First-principles data

We ran Boltzmann equation in PET-MAD, on a structure that the potential relaxed and DFT didn't on Al2WO6 in P-31m (temperature: 300) and found that its mean lattice thermal conductivity at 300 K by the Boltzmann equation in a learned potential is 20.00 W/(m K), its lattice thermal conductivity in its best direction at 300 K by the Boltzmann equation in a learned potential is 21.41 W/(m K), its lattice thermal conductivity in its worst direction at 300 K by the Boltzmann equation in a learned potential is 19.29 W/(m K), its ratio of the best direction's lattice thermal conductivity to the worst's at 300 K by the Boltzmann equation in a learned potential is 1.11, its mean lattice thermal conductivity with one isotope of each element at 300 K by the Boltzmann equation in a learned potential is 20.20 W/(m K) and its mean width of the phonons, as a share of their frequency, at 300 K by the Boltzmann equation in a learned potential is 1.0 %.
When CaB$_8$O$_6$ in P$\bar{3}$, no. 147 (temperature: 300) is calculated with Boltzmann equation in PET-MAD, on a structure that the potential relaxed and DFT didn't, the mean lattice thermal conductivity at 300 K by the Boltzmann equation in a learned potential is 5.58 W/(m K), the lattice thermal conductivity in its best direction at 300 K by the Boltzmann equation in a learned potential is 6.52 W/(m K), the lattice thermal conductivity in its worst direction at 300 K by the Boltzmann equation in a learned potential is 5.12 W/(m K), the ratio of the best direction's lattice thermal conductivity to the worst's at 300 K by the Boltzmann equation in a learned potential is 1.27, the mean lattice thermal conductivity with one isotope of each element at 300 K by the Boltzmann equation in a learned potential is 5.72 W/(m K) and the mean width of the phonons, as a share of their frequency, at 300 K by the Boltzmann equation in a learned potential is 2.6 %.
We ran Boltzmann equation in PET-OMAD, on a structure that the potential relaxed and DFT didn't on ZnBrCl in Pna2$_1$, no. 33 (temperature: 300) and found that its mean lattice thermal conductivity at 300 K by the Boltzmann equation in a learned potential is 0.64 W/(m K), its lattice thermal conductivity in its best direction at 300 K by the Boltzmann equation in a learned potential is 0.73 W/(m K), its lattice thermal conductivity in its worst direction at 300 K by the Boltzmann equation in a learned potential is 0.48 W/(m K), its ratio of the best direction's lattice thermal conductivity to the worst's at 300 K by the Boltzmann equation in a learned potential is 1.50, its mean lattice thermal conductivity with one isotope of each element at 300 K by the Boltzmann equation in a learned potential is 0.64 W/(m K) and its mean width of the phonons, as a share of their frequency, at 300 K by the Boltzmann equation in a learned potential is 5.0 %.
When BaHfAlP$_3$ in Cmcm, no. 63 (temperature: 300) is calculated with Boltzmann equation in PET-MAD, on a structure that the potential relaxed and DFT didn't, the mean lattice thermal conductivity at 300 K by the Boltzmann equation in a learned potential is 2.73 W/(m K), the lattice thermal conductivity in its best direction at 300 K by the Boltzmann equation in a learned potential is 4.27 W/(m K), the lattice thermal conductivity in its worst direction at 300 K by the Boltzmann equation in a learned potential is 1.41 W/(m K), the ratio of the best direction's lattice thermal conductivity to the worst's at 300 K by the Boltzmann equation in a learned potential is 3.02, the mean lattice thermal conductivity with one isotope of each element at 300 K by the Boltzmann equation in a learned potential is 2.74 W/(m K) and the mean width of the phonons, as a share of their frequency, at 300 K by the Boltzmann equation in a learned potential is 2.2 %.
When delafossite CuRhO$_2$ in R$\bar{3}$m, no. 166 (temperature: 300) is calculated with Boltzmann equation in PET-MAD, on a structure that the potential relaxed and DFT didn't, the mean lattice thermal conductivity at 300 K by the Boltzmann equation in a learned potential is 48.58 W/(m K), the lattice thermal conductivity in its best direction at 300 K by the Boltzmann equation in a learned potential is 48.77 W/(m K), the lattice thermal conductivity in its worst direction at 300 K by the Boltzmann equation in a learned potential is 48.2 W/(m K), the ratio of the best direction's lattice thermal conductivity to the worst's at 300 K by the Boltzmann equation in a learned potential is 1.01, the mean lattice thermal conductivity with one isotope of each element at 300 K by the Boltzmann equation in a learned potential is 49.52 W/(m K) and the mean width of the phonons, as a share of their frequency, at 300 K by the Boltzmann equation in a learned potential is 2.1 %.
When Ca$_3$Be$_2$As$_4$ in C2/m, no. 12 (temperature: 300) is calculated with Boltzmann equation in PET-MAD, on a structure that the potential relaxed and DFT didn't, the mean lattice thermal conductivity at 300 K by the Boltzmann equation in a learned potential is 3.19 W/(m K), the lattice thermal conductivity in its best direction at 300 K by the Boltzmann equation in a learned potential is 4.10 W/(m K), the lattice thermal conductivity in its worst direction at 300 K by the Boltzmann equation in a learned potential is 2.37 W/(m K), the ratio of the best direction's lattice thermal conductivity to the worst's at 300 K by the Boltzmann equation in a learned potential is 1.73, the mean lattice thermal conductivity with one isotope of each element at 300 K by the Boltzmann equation in a learned potential is 3.20 W/(m K) and the mean width of the phonons, as a share of their frequency, at 300 K by the Boltzmann equation in a learned potential is 2.1 %.
We ran Boltzmann equation in PET-MAD, on a structure that the potential relaxed and DFT didn't on Na2AgTaO4 in P2/c (temperature: 300) and found that its mean lattice thermal conductivity at 300 K by the Boltzmann equation in a learned potential is 1.78 W/(m K), its lattice thermal conductivity in its best direction at 300 K by the Boltzmann equation in a learned potential is 2.81 W/(m K), its lattice thermal conductivity in its worst direction at 300 K by the Boltzmann equation in a learned potential is 0.92 W/(m K), its ratio of the best direction's lattice thermal conductivity to the worst's at 300 K by the Boltzmann equation in a learned potential is 3.06, its mean lattice thermal conductivity with one isotope of each element at 300 K by the Boltzmann equation in a learned potential is 1.78 W/(m K) and its mean width of the phonons, as a share of their frequency, at 300 K by the Boltzmann equation in a learned potential is 4.0 %.
We ran Boltzmann equation in PET-MAD, on a structure that the potential relaxed and DFT didn't on YSbO$_4$ in P2/c, no. 13 (temperature: 300, grain: 20) and found that its mean lattice thermal conductivity at 300 K by the Boltzmann equation in a learned potential is 6.91 W/(m K), its lattice thermal conductivity in its best direction at 300 K by the Boltzmann equation in a learned potential is 7.76 W/(m K), its lattice thermal conductivity in its worst direction at 300 K by the Boltzmann equation in a learned potential is 5.39 W/(m K), its ratio of the best direction's lattice thermal conductivity to the worst's at 300 K by the Boltzmann equation in a learned potential is 1.44, its mean lattice thermal conductivity with one isotope of each element at 300 K by the Boltzmann equation in a learned potential is 6.92 W/(m K) and its mean width of the phonons, as a share of their frequency, at 300 K by the Boltzmann equation in a learned potential is 1.6 %.